First-principles data

[PBE+U] NiReF6 (#148): density = 5.40 g/cm³